Simulation summary

With r²SCAN, we obtain for tetragonal ordered Hf0.5Zr0.5Ga3 [#123] an interband ε2 (0.5 eV) of 62, an interband ε2 (0.75 eV) of 48, an interband ε2 (1 eV) of 38, an interband ε2 (1.25 eV) of 29, an interband ε2 (1.5 eV) of 20 and an interband ε2 (2 eV) of 16.

With r2SCAN+rVV10, we obtain for trigonal La3N2 [#164] an electrons per atom (filled shells, La 5d) of 1.7, a band centre from the Fermi level (filled shells, La 5d) of -2.30 eV, an electrons per atom (filled shells, La 4f) of 0.2, a band centre from the Fermi level (filled shells, La 4f) of -2.45 eV, an electrons per atom (filled shells, N 2p) of 3.9 and a band centre from the Fermi level (filled shells, N 2p) of -3.20 eV.

With r²SCAN, we obtain for orthorhombic Sr5Pd2Au2 [#64] a formation energy of -0.6 eV/atom.

With r²SCAN, we obtain for Zr3AuP [Cmcm] a plasma frequency of 3.01 eV, a rms Fermi velocity of 2.94 ×10⁵ m/s, a resistivity times mean free path of 17.3 ×10⁻¹⁶ Ω m², a lowest plasma frequency of 2.35 eV, a highest plasma frequency of 3.94 eV and a resistivity times mean free path along best axis of 11.1 ×10⁻¹⁶ Ω m².

Calculations on rhombohedral Pd4Cu2Ag [#166] with r²SCAN yield an absorption of a small sphere in water (400 to 700 nm) of 19 μm²/μm³ and an absorption of a small sphere in water (700 to 1350 nm) of 4.7 μm²/μm³.

Calculations on molybdenum borosilicide T2 phase with r²SCAN yield a colour CIELAB (L*) of 79, a colour CIELAB (a*) of 4, a colour CIELAB (b*) of 7 and a colour CIELAB (C*) of 8.

Calculations on orthorhombic Mg8Pt2Si [#71] with r²SCAN yield a reflectance (450 nm) of 60 %, a reflectance (550 nm) of 56 %, a reflectance (633 nm) of 57 % and a reflectance (650 nm) of 58 %.

With r2SCAN shifted to the HSE06 gap, we obtain for Li4Cu3CrO8 [R-3m] a refractive index at 589 nm (across c) of 4.09 and a refractive index at 589 nm (along c) of 2.44.

With r2SCAN + SOC, we obtain for Li2TeO3 [P-1] a valence spin splitting of 0.00 meV, a valence spin splitting coefficient α of 0.00 eV Å, a conduction spin splitting of 0.00 meV and a conduction spin splitting coefficient α of 0.00 eV Å.

Calculations on tetragonal La2Rh3PdSi4 [#115] with r²SCAN yield a states at the Fermi level per eV per atom of its element (La 5d) of 0.84, a states at the Fermi level per eV per atom of its element (La 4f) of 0.085, a states at the Fermi level per eV per atom of its element (Rh 4d) of 0.67, a states at the Fermi level per eV per atom of its element (Pd 4d) of 0.53 and a states at the Fermi level per eV per atom of its element (Si 3p) of 0.51.

Calculations on tetragonal Ba2Au3GaSn4 [#115] with r²SCAN yield a mean Bader charge (Ba) of 1.31 e, a mean Bader charge (Au) of -1.04 e, a mean Bader charge (Ga) of -0.13 e and a mean Bader charge (Sn) of 0.16 e.

Calculations on Cu2O [Fd-3m] with r²SCAN yield a nearest neighbours (Cu–O) of 1.81 Å.